Calculated properties

CsAlTe$_2$ in C2/c, #15 by r2SCAN+rVV10 → n-type DOS effective mass 1.4 m₀, electron effective density of states (Nc) at room temperature 4.1e+19 cm⁻³, ΔE to next CB 0.60 eV, effective hole mass 1.1 m₀, hole DOS mass m$_{dh}$ 1.7 m₀, N$_V$ (300 K) 5.4e+19 cm⁻³
CeNbO$_4$Cl in C2/m, #12 by r2SCAN → n-type DOS effective mass 22 m₀, electron effective density of states (Nc) at room temperature 2.6e+21 cm⁻³, ΔE to next CB 0.00 eV, effective hole mass 2.2 m₀, hole DOS mass m$_{dh}$ 8.7 m₀, N$_V$ (300 K) 6.4e+20 cm⁻³
YAc(CN$_2$)$_3$ in R3, #146 by r2SCAN → n-type DOS effective mass 1.6 m₀, electron effective density of states (Nc) at room temperature 4.9e+19 cm⁻³, ΔE to next CB 0.27 eV, effective hole mass 2.9 m₀, hole DOS mass m$_{dh}$ 9.6 m₀, N$_V$ (300 K) 7.5e+20 cm⁻³
CeGa$_3$(BO$_3$)$_4$ in R32, #155 by r2SCAN+U → n-type DOS effective mass 16 m₀, electron effective density of states (Nc) at room temperature 1.5e+21 cm⁻³, energy separation to the next conduction band of the same spin 0.00 eV, energy distance to the bottom of the conduction band of opposite spin 0.80 eV, hole DOS mass m$_{dh}$ 16 m₀, N$_V$ (300 K) 1.7e+21 cm⁻³